gaseous Mo(NtBu)Cl2, name: (tert-butylimido)dichloromolybdenum / B2GP-PLYP-D3(BJ)//ωB97X-D3(BJ) (remark: the singlet is spin-contaminated, so the true gap is probably about twice this) / S–T gap E_singlet − E_triplet (without ZPVE): 0.13 eV
gaseous Si(CF3)⁻, triplet, anion of: (trifluoromethyl)silicon / ωB97M-V//ωB97X-D3(BJ) (remark: the singlet is spin-contaminated, so the true gap is probably about twice this) / S–T gap E_singlet − E_triplet (without ZPVE): 0.28 eV
gaseous PdOBr⁻, triplet, anion of: bromooxopalladium / PBE0-D3(BJ)//ωB97X-D3(BJ) (remark: the singlet is spin-contaminated, so the true gap is probably about twice this) / S–T gap E_singlet − E_triplet (without ZPVE): 0.41 eV
gaseous WCl5(OH2)⁻, triplet, anion of: aquapentachlorotungsten / B2GP-PLYP-D3(BJ)//ωB97X-D3(BJ) (remark: the singlet is spin-contaminated, so the true gap is probably about twice this) / S–T gap E_singlet − E_triplet (without ZPVE): 0.34 eV
gaseous Ir(MeCp), name: (methylcyclopentadienyl)iridium / PBE0-D3(BJ)//ωB97X-D3(BJ) (remark: the singlet is spin-contaminated, so the true gap is probably about twice this) / S–T gap E_singlet − E_triplet (without ZPVE): 0.27 eV
gaseous Ti(NMe2)(OH), name: (dimethylamido)(hydroxo)titanium / ωB97M-V//ωB97X-D3(BJ) (remark: the singlet is spin-contaminated, so the true gap is probably about twice this) / S–T gap E_singlet − E_triplet (without ZPVE): 0.30 eV
gaseous CuFCl⁺, triplet, cation of: chlorofluorocopper / B2GP-PLYP-D3(BJ)//ωB97X-D3(BJ) (remark: the singlet is spin-contaminated, so the true gap is probably about twice this; a ground state's spin is unsure) / S–T gap E_singlet − E_triplet (without ZPVE): 0.02 eV
gaseous RhF, name: rhodium monofluoride / PBE0-D3(BJ)//ωB97X-D3(BJ) (remark: the singlet is spin-contaminated, so the true gap may differ much) / S–T gap E_singlet − E_triplet (without ZPVE): 0.19 eV
gaseous Bi(NMe2), name: (dimethylamido)bismuth / r²SCAN-D4//ωB97X-D3(BJ) (remark: the singlet is spin-contaminated, so the true gap may differ much; a ground state's spin is unsure) / S–T gap E_singlet − E_triplet (without ZPVE): 0.17 eV
gaseous ZrFCl, name: chlorofluorozirconium / r²SCAN-D4//ωB97X-D3(BJ) (remark: the singlet is spin-contaminated, so the true gap is probably about twice this) / S–T gap E_singlet − E_triplet (without ZPVE): 0.16 eV
gaseous IrHCl⁺, triplet, cation of: chlorohydridoiridium / PBE0-D3(BJ)//ωB97X-D3(BJ) (remark: the singlet is spin-contaminated, so the true gap is probably about twice this) / S–T gap E_singlet − E_triplet (without ZPVE): 0.28 eV
gaseous Ni(OAc)⁻, triplet, anion of: (acetato)nickel / ωB97M-V//ωB97X-D3(BJ) (remark: the singlet is spin-contaminated, so the true gap is probably about twice this; a ground state's spin is unsure) / S–T gap E_singlet − E_triplet (without ZPVE): 0.07 eV
gaseous Ti(NMe2)3⁻, triplet, anion of: tris(dimethylamido)titanium / PBE0-D3(BJ)//ωB97X-D3(BJ) (remark: the singlet is spin-contaminated, so the true gap may differ much; a ground state's spin is unsure) / S–T gap E_singlet − E_triplet (without ZPVE): 0.21 eV
gaseous Ru(O2CH)⁺, triplet, cation of: (formato)ruthenium / PBE0-D3(BJ)//ωB97X-D3(BJ) (remark: the singlet is spin-contaminated, so the true gap is probably about twice this) / S–T gap E_singlet − E_triplet (without ZPVE): 0.38 eV
gaseous W(CO)2, name: dicarbonyltungsten / PBE0-D3(BJ)//ωB97X-D3(BJ) (remark: the singlet is spin-contaminated, so the true gap is probably about twice this) / S–T gap E_singlet − E_triplet (without ZPVE): 0.32 eV
gaseous V(NH2)3, name: triamidovanadium / B2GP-PLYP-D3(BJ)//ωB97X-D3(BJ) (remark: the singlet is spin-contaminated, so the true gap is probably about twice this) / S–T gap E_singlet − E_triplet (without ZPVE): 0.43 eV
gaseous Ir(OMe), name: methoxoiridium / ωB97M-V//ωB97X-D3(BJ) (remark: the singlet is spin-contaminated, so the true gap is probably about twice this) / S–T gap E_singlet − E_triplet (without ZPVE): 0.29 eV
gaseous As(vinyl), name: vinylarsenic / B2GP-PLYP-D3(BJ)//ωB97X-D3(BJ) (remark: the singlet is spin-contaminated, so the true gap is probably about twice this) / S–T gap E_singlet − E_triplet (without ZPVE): 0.32 eV
gaseous RhBr(CO), name: bromo(carbonyl)rhodium / B2GP-PLYP-D3(BJ)//ωB97X-D3(BJ) (remark: the singlet is spin-contaminated, so the true gap may differ much) / S–T gap E_singlet − E_triplet (without ZPVE): 0.24 eV
gaseous NiMe2, name: dimethylnickel / r²SCAN-D4//ωB97X-D3(BJ) (remark: a ground state's spin is unsure) / S–T gap E_singlet − E_triplet (without ZPVE): -0.14 eV
gaseous CoMe(CO)2, name: dicarbonyl(methyl)cobalt / PBE0-D3(BJ)//ωB97X-D3(BJ) (remark: the singlet is spin-contaminated, so the true gap may differ much) / S–T gap E_singlet − E_triplet (without ZPVE): 0.44 eV
gaseous IrF5, name: iridium pentafluoride / PBE0-D3(BJ)//ωB97X-D3(BJ) (remark: the singlet is spin-contaminated, so the true gap is probably about twice this) / S–T gap E_singlet − E_triplet (without ZPVE): 0.27 eV
gaseous PO⁻, triplet, anion of: phosphorus monoxide / r²SCAN-D4//ωB97X-D3(BJ) (remark: the singlet is spin-contaminated, so the true gap is probably about twice this) / S–T gap E_singlet − E_triplet (without ZPVE): 0.25 eV
gaseous Mo(NtBu)(OH)⁺, triplet, cation of: (tert-butylimido)(hydroxo)molybdenum / ωB97M-V//ωB97X-D3(BJ) (remark: the singlet is spin-contaminated, so the true gap is probably about twice this) / S–T gap E_singlet − E_triplet (without ZPVE): 0.34 eV